{"formula": "ordered Hg0.5Zn0.5SnBi2", "sg": "I-4, no. 82", "xc": "DFT-PBEsol", "volume [Å³ per atom]": 35.9}